DFT results

formula & space group & system & functional & remark & result & expt. \\
\hline
rhombohedral titanium tin sulfide TiSn$_3$S$_8$ & R-3m & - & r2SCAN meta-GGA & - & lattice parameter along the a axis 7.371 angstrom; length of lattice vector c 17.49 angstrom & - \\
tetragonal Sc$_5$ZrAu$_4$ intermetallic & P4/mmm & Ag$_{\mathrm{Au}}$ center (site 2 of 2), on 1 of 16 sublattice sites & rev-vdW-DF2 & - & near-Fermi-level density of states (DOS, window half-width ≈ 0.4 eV) 0.962 states/eV per atom & - \\
n = 2 Ruddlesden–Popper Sr$_3$Ti$_2$O$_7$ & - & P$_{\mathrm{Ti}}$ center, on 1 of 8 sublattice sites & HSE06 hybrid DFT & - & calculated widest DOS gap near the Fermi level E$_F$ 3.459 eV; calculated energy gap between occupied and unoccupied states 0.000 eV & undoped Sr3Ti2O7 (layered perovskite, I4/mmm): band gap 3.2 eV \\
tetragonal RuRh$_4$Pt$_4$ intermetallic & I4/mmm & (100) surface plane, 4.1 Å slab & HSE06 hybrid DFT & - & near-Fermi-level density of states (DOS, window half-width ≈ 0.2 eV) 1.246 states/eV per atom & - \\
InGaSb2 & P4/mmm & - & SevenNet-0 (machine-learned potential) & - & excess enthalpy over a mechanical mixture of Fm-3m InSb and Fm-3m GaSb 17.60 meV/atom & - \\
orthorhombic Nb$_2$Sn$_3$ intermetallic & Cmce & - & r2SCAN meta-GGA & - & mean atomic volume 21.4 Å^3/atom & - \\
orthorhombic CaYRhGa intermetallic & Amm2 & - & DFT (PBEsol) & - & mean atomic volume 22.5 Å^3/atom & - \\
rhombohedral lead scandium oxide Pb$_3$Sc$_4$O$_9$ & R-3m & - & MACE-MPA-0+D3(BJ) (machine-learned potential) & - & mean atomic volume 14.0 Å^3/atom & - \\
monoclinic tin titanium oxide SnTiO$_3$ & P2$_1$/m & - & SevenNet-l3i5 (machine-learned potential) & - & E$_{form}$ -2.33 eV atom⁻¹ & - \\
trigonal Pt$_5$NiAl$_9$ intermetallic & P3m1 & neutral V$_{\mathrm{Al}}$ center (site 1 of 9), calculated in a cell of 45 atoms & r2SCAN+rVV10 & - & near-Fermi-level density of states (DOS, window half-width ≈ 0.4 eV) 0.227 states/eV per atom & - \\
cubic CsRbNbVN$_4$ & F-43m & - & BEEF-vdW & - & average electron effective mass 0.32 m0 & - \\
monoclinic palladium indium oxide Pd$_2$InO$_4$ & C2/c & Sn$_{\mathrm{In}}$ center, on 1 of 4 sublattice sites & HSEsol & - & near-Fermi-level density of states (DOS, window half-width ≈ 0.4 eV) 0.128 states/eV per atom & - \\
tetragonal Cs2IrCl4I2 & No. 139 & - & MACE-MPA-0 (machine-learned potential) & doubtful: it relaxed to a cell whose proportions differ from the given one's by over 8% & mean atomic volume 37.4 Å^3/atom & - \\
tetragonal strontium gallium sulfide SrGa$_2$S$_4$ & I422 & - & HSE06 hybrid DFT & doubtful: two programs disagree under PBEsol & avg. NN distance r$_{NN}$ 2.414 angstrom; mean interatomic distance between gallium and its 4 nearest neighbouring atoms 2.287 angstrom & - \\
PdPtNi2Ge2 & P4mm & Ga substituting for Ge (next to 4 Ni, 1 Pd and 4 Pt), 1 in 8 & optB88-vdW & - & near-Fermi-level density of states (DOS, window half-width ≈ 0.4 eV) 0.225 states/eV per atom & - \\
tetragonal HfAuAg intermetallic & P4/nmm & - & PET-OMAD-S (machine-learned potential) & - & C44 67.41 GPa; Poisson's ratio (Voigt–Reuss–Hill average) 0.337; longitudinal sound speed in the polycrystalline material 3.654 km/s; polycrystalline transverse sound velocity 1.810 km/s; Θ$_D$ (elastic) 229.9 K & - \\
TiP2O6F2 & P-3 & sheet, 1 layer & HSE06+D3 & - & cleavage energy 0.18 J/m2 & - \\
tetragonal Sr$_8$PtBi$_5$ intermetallic & I-4 & neutral Pt$_{\mathrm{Bi}}$ center (site 1 of 2), calculated in a cell of 28 atoms & OFR2 & - & near-Fermi-level density of states (DOS, window half-width ≈ 0.4 eV) 0.503 states/eV per atom & - \\
tetragonal Sc$_4$Co intermetallic & I4/m & (101) surface plane, 5.9 Å slab & HSE06 hybrid DFT & - & calculated bandgap 0.00 eV & - \\
cubic rhodium indium selenide Rh$_4$InSe$_8$ (001) & F-43m & 10.5 Å slab & DFT (PBEsol) & - & near-Fermi-level density of states (DOS, window half-width ≈ 0.2 eV) 0.489 states/eV per atom & - \\
rhombohedral Sc$_4$Ir$_3$Ag intermetallic & R-3m & - & DFT (PBEsol) & - & bulk elastic modulus 155 GPa & - \\
MoRu$_6$ intermetallic & - & (001) slab, roughly 12 Å in thickness, a {210} face of the cubic parent, outermost ruthenium substituted with iron & PBEsol+DMFT & - & long-time d-shell moment in the paramagnet (maximum over sites) 2.342 Bohr magnetons; largest instantaneous d-shell moment m$_{inst}$ 2.661 Bohr magnetons & - \\
orthorhombic Sc$_3$Cu intermetallic & Pnma & (100) surface plane, 9.2 Å slab & r2SCAN meta-GGA & - & surface energy σ 1.39 J/m2 & - \\
hexagonal BaRh$_2$In intermetallic & P6$_3$/mmc & (10-10) surface plane, 4.0 Å slab & HISS & - & calculated bandgap 0.00 eV & - \\
tetragonal InBi intermetallic & P4/nmm & P$_{\mathrm{Bi}}$ center, P doping level: 25% & DFT-LDA & - & near-Fermi-level density of states (DOS, window half-width ≈ 0.4 eV) 0.392 states/eV per atom & - \\
Ga2AlN2P & Imm2 & neutral Al vacancy, 30-atom cell, from the pure elements & DFT (PBEsol) & - & defect formation enthalpy ΔH$_f$ 3.44 eV & - \\
monoclinic Pd$_8$AgZn$_2$ intermetallic & C2/m & neutral H$_{\mathrm{i}}$ center, calculated in a cell of 33 atoms & r2SCAN meta-GGA & - & near-Fermi-level density of states (DOS, window half-width ≈ 0.4 eV) 0.676 states/eV per atom & - \\
VCu2 & P6/mmm & - & r2SCAN+rVV10 & doubtful: it includes the strain energy of another functional's geometry & E$_{form}$ 0.08 eV atom⁻¹ & - \\
monoclinic zirconium molybdenum ruthenium silicide Zr$_3$MoRu$_2$Si$_3$ & Cm & Nb$_{\mathrm{Zr}}$ center (site 1 of 2), on 1 of 9 sublattice sites & HSE06 hybrid DFT & - & near-Fermi-level density of states (DOS, window half-width ≈ 0.4 eV) 0.262 states/eV per atom & - \\
orthorhombic Ge$_2$STe & Pmc2$_1$ & isolated sheet, 4L & HISS & - & average electron effective mass 0.62 m0 & - \\
trigonal Hf$_3$Zr$_3$CN$_5$ & P3m1 & neutral V$_{\mathrm{N}}$ center (site 5 of 5), 36-atom simulation cell, with respect to the elemental phases & r2SCAN meta-GGA & doubtful & defect formation enthalpy ΔH$_f$ 3.41 eV & - \\
zeta-Nb$_2$O$_5$ & - & vanadium-on-Nb substitution, on 1 of 8 sublattice sites & TPSSh & - & calculated widest DOS gap near the Fermi level E$_F$ 3.320 eV; calculated energy gap between occupied and unoccupied states 3.320 eV & undoped Nb2O5 (phase not stated): band gap 3.48 eV \\